Simulation summary

Formula  Space group  System  Theory  Remark  Calculated band-gap energy [eV]  measured
HgTe  P6422, hexagonal  -  DFT-HSE06  -  0.00  HgTe (zincblende, F-43m): band gap = 0.0 eV (298 K, zero-gap, direct)
HI3  P21/m, monoclinic  -  sX-LDA  -  1.36  -
Cu7Ag  P-6m2  -0.75% biaxial strain in the (10-10) plane  DFT-r2SCAN  -  0.00  -
bismuthinite (Bi2S3)  Pnma, orthorhombic  at 6 gigapascals  B3PW91  -  2.09  Bi2S3 (Pnma) at ambient pressure: band gap = 1.27 eV
CV2  P-3m1, trigonal  -1% biaxial strain parallel to (11-20)  v2-sregTM  -  0.00  unstrained VC0.5 (alloy, orthorhombic, Pbcn): band gap = 0 eV (a metal, no gap)
Ba2NiLi3Si2  P3m1, trigonal  -  DFT-r2SCAN  -  0.00  -
HCl  Fm-3m, cubic  at 1.5 gigapascals  DFT-HSE06  -  0.00  -
zinc-blende CdS  F-43m, cubic  -  HSE03  -  1.89  band gap = 2.4 eV (sphalerite)
SrPd5  F-43m, cubic  -  HISS  -  0.00  -
MnIr3O8  R-3m  +2% uniaxial strain along [11-20]  DFT-HSE06  doubtful: the run may have ended in a false, metastable or unconverged electronic or spin state  0.00  -
SnSi4CGe4  I-4m2, tetragonal  +4.5% shear deformation between [110] and [001]  GFN1-xTB (tight binding)  -  0.00  -
Co2Pt3Ni2  I4mm, tetragonal  -  DFT-HSE06  doubtful: the cell isn't fully relaxed  0.00  -
TlNa4Cl5  Immm, orthorhombic  -  DFT (LDA)  -  2.69  -
PdAu2Al4  R-3m, rhombohedral  -  DFT-HSE06  -  0.00  -
LuTeF  Cmcm, orthorhombic  -  DD-RSH-CAM  -  2.48  -
HfTiAsP  P63mc, hexagonal  -  LDA (VWN)  -  0.00  -